Computed values

Compound & Space group & System & experiment & Functional & Result \\
\hline
hexagonal LaNi4Be & P6/mmm, #191 & - & - & r²SCAN & enthalpy of formation -0.30 eV atom⁻¹ \\
RbPtCrF6 & F-43m & - & - & r2SCAN+U fit to orders, mean field & mean-field T_C from exchange constants fitted to the energies of magnetic configurations 323 K \\
monoclinic LiAlSi2O6 & C2/c, #15 & without spin polarization & LiAlSi2O6 (spodumene, C2/c): formation enthalpy -3053.5 kJ/mol (298.15 K) & r²SCAN & enthalpy of formation -3.03 eV atom⁻¹ \\
triclinic K3CuCoO5 & P1, #1 & - & - & the learned potential PET-OMATPES, at its own relaxed structure and not DFT's & V_0 (MLIP-relaxed structure) 17.85 Å³ per atom; MLIP formation energy (MLIP-relaxed structures) -1.319 eV atom⁻¹; ML-potential decomposition energy (negative if stable, all structures relaxed with the same potential) 35 meV per atom \\